Q: What does DD-RSH-CAM with spin-orbit coupling give for Ruddlesden-Popper dibarium stannate?
A: The offset of the lowest direct gap above the band gap calculated with DD-RSH-CAM is 0.30 eV.

Task: estimate the DD-RSH-CAM with spin-orbit coupling result for ZnAlAsSe (R3m).
Answer: offset of the lowest direct gap above the band gap calculated with DD-RSH-CAM 0.00 eV

Task: estimate the DD-RSH-CAM result for Ca2BN2Cl (Pnma).
Answer: offset of the lowest direct gap above the band gap calculated with DD-RSH-CAM 0.05 eV

Q: What does DD-RSH-CAM with spin-orbit coupling give for ordered Ga0.25Al0.75N (Pm)?
A: The offset of the lowest direct gap above the band gap calculated with DD-RSH-CAM is 0.00 eV.

Task: estimate the DD-RSH-CAM with spin-orbit coupling result for GaSe2 (P21/c).
Answer: offset of the lowest direct gap above the band gap calculated with DD-RSH-CAM 0.00 eV

Task: estimate the DD-RSH-CAM with spin-orbit coupling result for Sr2SnS4 (strontium tin sulfide) (Ama2).
Answer: offset of the lowest direct gap above the band gap calculated with DD-RSH-CAM 0.00 eV

Q: What does DD-RSH-CAM with spin-orbit coupling give for Na2OsO4 (P-62m)?
A: The offset of the lowest direct gap above the band gap calculated with DD-RSH-CAM is 0.07 eV.

Q: What does DD-RSH-CAM with spin-orbit coupling give for ordered AgGaTe1.5S0.5 (C2)?
A: The offset of the lowest direct gap above the band gap calculated with DD-RSH-CAM is 0.00 eV.

Q: What does DD-RSH-CAM with spin-orbit coupling give for GaAl2N3 (Cm)?
A: The offset of the lowest direct gap above the band gap calculated with DD-RSH-CAM is 0.00 eV.

Q: What does DD-RSH-CAM with spin-orbit coupling give for Ga4Al2O9 (P-1)?
A: The offset of the lowest direct gap above the band gap calculated with DD-RSH-CAM is 0.03 eV.

Q: What does DD-RSH-CAM with spin-orbit coupling give for Sr2TeF2 (I4/mmm)?
A: The offset of the lowest direct gap above the band gap calculated with DD-RSH-CAM is 0.15 eV.

Q: What does DD-RSH-CAM with spin-orbit coupling give for La3ScO6 (lanthanum scandium oxide) (R-3)?
A: The offset of the lowest direct gap above the band gap calculated with DD-RSH-CAM is 0.00 eV.

Task: estimate the DD-RSH-CAM result for boron(III) chloride (BCl3) (P63/m).
Answer: offset of the lowest direct gap above the band gap calculated with DD-RSH-CAM 0.45 eV

Task: estimate the DD-RSH-CAM result for P2Cl4 (P21/c).
Answer: offset of the lowest direct gap above the band gap calculated with DD-RSH-CAM 0.00 eV

Task: estimate the DD-RSH-CAM with spin-orbit coupling result for CdZn2Te3 (cadmium zinc telluride) (Cc).
Answer: offset of the lowest direct gap above the band gap calculated with DD-RSH-CAM 0.00 eV

Q: What does DD-RSH-CAM with spin-orbit coupling give for Bi12GeO20 (I23)?
A: The offset of the lowest direct gap above the band gap calculated with DD-RSH-CAM is 0.29 eV.